First-principles data

PET-OMat-S (machine-learned potential) predicts that TiWGe in P-62m has a wavenumber of the lowest-lying optical phonon at the Brillouin zone centre (negative if imaginary) of 98.29 cm-1.
EAM (force field) predicts that L12 TaCo3 in Pm-3m has a wavenumber of the lowest-lying optical phonon at the Brillouin zone centre (negative if imaginary) of 157.7 cm-1.
GFN1-xTB (tight binding) predicts that wurtzite InAs in P63mc has a wavenumber of the lowest-lying optical phonon at the Brillouin zone centre (negative if imaginary) of 15.26 cm-1.
rigid-ion Morse (force field) gives tetragonal TiZr₂Ba₃O₉ in #123 a wavenumber of the lowest-lying optical phonon at the Brillouin zone centre (negative if imaginary) of 82.54 cm-1.
PET-OMat-S (machine-learned potential) gives cubic TaAlCaSrO₆ in #216 a wavenumber of the lowest-lying optical phonon at the Brillouin zone centre (negative if imaginary) of -138.0 cm-1.
PET-OMAD-S (machine-learned potential) predicts that 2H-copper indium oxide (+2% uniaxial strain along [0001]) has a wavenumber of the lowest-lying optical phonon at the Brillouin zone centre (negative if imaginary) of 35.45 cm-1.
MACE-MPA-0 (machine-learned potential) predicts that hexagonal Gd2O3 in P-3m1 has a wavenumber of the lowest-lying optical phonon at the Brillouin zone centre (negative if imaginary) of 90.90 cm-1.
r2SCAN meta-GGA predicts that tetragonal InSc₃N₄ in #123 has a wavenumber of the lowest-lying optical phonon at the Brillouin zone centre (negative if imaginary) of 126.6 cm-1.
GGA-PBEsol predicts that wurtzite MgO in P63mc has a wavenumber of the lowest-lying optical phonon at the Brillouin zone centre (negative if imaginary) of 192.1 cm-1.
GGA-PBEsol gives α-gallium (+0.5% biaxial strain in the (100) plane) (remark: doubtful: the k-mesh, or the interpolation on it, may be too coarse) a wavenumber of the lowest-lying optical phonon at the Brillouin zone centre (negative if imaginary) of 71.03 cm-1.
GGA-PBEsol gives tetragonal TiSiC₂ in #115 a wavenumber of the lowest-lying optical phonon at the Brillouin zone centre (negative if imaginary) of 255.5 cm-1.
MACE-MPA-0 (machine-learned potential) predicts that Ru2Co5Ge2Si2 in P3m1 has a wavenumber of the lowest-lying optical phonon at the Brillouin zone centre (negative if imaginary) of 60.72 cm-1.
PET-OMAD-S (machine-learned potential) predicts that cubic Rb₂SbNbO₆ in #225 has a wavenumber of the lowest-lying optical phonon at the Brillouin zone centre (negative if imaginary) of 139.3 cm-1.
PBE+D3(BJ) gives ZrTiS4 in P-3m1 (+1.8% shear strain between [0001] and [1-100]) a wavenumber of the lowest-lying optical phonon at the Brillouin zone centre (negative if imaginary) of 36.65 cm-1.
MACE-MPA-0+D3(BJ) (machine-learned potential) gives InGaAl2N4 in P-42m (at 5 GPa) a wavenumber of the lowest-lying optical phonon at the Brillouin zone centre (negative if imaginary) of 147.2 cm-1.
PET-OMAD-S (machine-learned potential) gives tetragonal Al₂CuNi in #123 a wavenumber of the lowest-lying optical phonon at the Brillouin zone centre (negative if imaginary) of 150.6 cm-1.